Computed values

Fe5RuPd4 [Cmmm] by MACE-MPA-0 (machine-learned potential) → shear modulus (Hill average) 73.50 GPa, Young's modulus (Hill average) 191.9 GPa, Poisson's ratio (Hill average) 0.306, longitudinal speed of sound in a polycrystal 5.209 km/s, transverse speed of sound in a polycrystal 2.755 km/s, elastic Debye temperature 382.1 K